| Compound | Space group | Case | Theory | Remark | Isotropic ⁶⁹Ga hyperfine coupling a [MHz] | Axial ⁶⁹Ga hyperfine coupling b (A∥ = a + 2b) [MHz] |
|---|---|---|---|---|---|---|
| wurtzite gallium nitride | P63mc | substitutional Au on the Ga site, charge -1, spin 1/2, about C3v symmetry, nucleus: Ga with 4 N at 1.92 to 1.96 Å, 3.21 Å from the atom with the most spin, mean of 3 alike | DD-PBE0 on HSE06 geometries | the isotropic part lacks core polarization | -42.9 | 1.00 |
| β-gallium oxide | - | substitutional Se on the O site, charge +1, spin 1/2, on the O site with 3 Ga at a mean 1.91 Å, about C1 symmetry, nucleus: Ga with 4 O at 1.82 to 1.88 Å, 2.99 Å from the atom with the most spin | HSE06 | this charge is never the stable one; the isotropic part lacks core polarization | -34.2 | -0.81 |
| zinc-blende gallium arsenide | - | substitutional Ti on the Ga site, charge 0, spin 1/2, about D2d symmetry, nucleus: Ga with 4 As at 2.45 to 2.46 Å, 4.04 Å from the atom with the most spin, mean of 8 alike | r2SCAN on HSE06 geometries | the isotropic part lacks core polarization; in a test radical the isotropic part was over 25% off the all-electron value | 76.4 | 2.06 |